DFT results

* WN in Pm3̄m, No. 221, Ar interstitial defect (Arᵢ), minimum-energy configuration, Ar_N plus kicked-out N, Ar coordination 4 W + 9 N, off-lattice host N: r²SCAN vibrational energy ħω of Ar in the fixed host (lowest of three modes) 11 meV, vibrational energy ħω of Ar in the fixed host (middle of three modes) 44 meV, vibrational energy ħω of Ar in the fixed host (highest of three modes) 48 meV